{"compound": "CH5NaO6P2", "space_group": "P21/c", "method": "HSE", "calculated least direct gap [eV]": 7.80, "calculated band gap with spin-orbit coupling [eV]": 7.79}